Simulation summary

Sc3GaN (Pm-3m) by rev-vdW-DF2 → density of states within about 0.2 eV of the Fermi level 0.443 states/eV per atom
AlB$_4$N$_5$ (Imm2), (001) biaxial strain, ε$_∥$ = +2%, ε$_⊥$ = 0 by HSEsol → calculated band gap 4.46 eV
α-tin telluride by MS0 (remark: doubtful: the gap is so narrow that the bands may be crossed or inverted) → calculated band gap 0.11 eV; vs experiment: SnTe (NaCl type, Fm-3m): band gap = 0.18 eV (at L)
FeMnB$_2$ (Amm2) by optB88-vdW (remark: doubtful: it includes the strain energy of another functional's geometry) → formation energy -0.43 eV/atom